First-principles data

* one Ti atom on free-standing monolayer 1H-MoSe2 with two neighbouring empty Se columns: rev-vdW-DF2 on r2SCAN+rVV10 geometries (remark: not checked against measurements; leaving the opening costs more) barrier to pass through the sheet from where it lands 0.88 eV, barrier to pass through the sheet from its deepest site 0.81 eV
* one rhodium atom on free-standing graphene with a six-atom hole (one ring) whose 6 rim atoms each carry one fluorine atom: r2SCAN+rVV10 (remark: not checked against measurements; a trap on the path costs more to leave) barrier to pass through the sheet from where it lands 1.58 eV
* one Cu atom on free-standing monolayer 1T-ZrS2 with two S vacancies, one in each face and as close as they can be: RPBE on r2SCAN+rVV10 geometries (remark: not checked against measurements; the empty opening is metastable) barrier to pass through the sheet from where it lands 0.99 eV
* one cesium atom on free-standing graphene with a six-atom hole (one ring) whose 6 rim atoms each carry one fluorine atom: RPBE on r2SCAN+rVV10 geometries (remark: not checked against measurements) barrier to pass through the sheet from where it lands 3.15 eV